Calculated properties

(100) Y2GaSi2 surface in Immm, no. 71, 6.0 Å thick film / hybrid DFT (HSE06) / computed energy gap: 0.0 eV